First-principles data

When the initial uptake of HfCl4 after the inhibitor aniline (100 Pa; a layer with a one-molecule gap in each cell wherever it stays) on bare NiSi(010), in the setting Pnma, whose b is the shortest axis versus amorphous SiO2 with 4.1 OH per nm² (at 10 Pa precursor) is calculated with transition-state theory on optB88-vdW//r2SCAN+rVV10 (no better than guessing on published processes) (remark: r2SCAN+rVV10 missed its lab check on sticking probabilities; first steps on ideal surfaces, not a film's selectivity; one patch of a glass that a learned potential made; the limits are for a further step that takes 1 s or no time; the slab has a lower form; this approach missed its lab check on selectivity; uptake on NiSi(010) may be too low), the lower limit of the base-10 logarithm of the rate of uptake on NiSi(010) relative to that on SiO2 at 150 °C is -6.0, the lower limit of the base-10 logarithm of the rate of uptake on NiSi(010) relative to that on SiO2 at 250 °C is -8.2, the lower limit of the base-10 logarithm of the rate of uptake on NiSi(010) relative to that on SiO2 at 350 °C is -9.5, the upper limit of log10 of the uptake rate on NiSi(010) over that on SiO2 at 150 °C is 0.0, the upper limit of log10 of the uptake rate on NiSi(010) over that on SiO2 at 250 °C is 0.0 and the upper limit of log10 of the uptake rate on NiSi(010) over that on SiO2 at 350 °C is 0.1.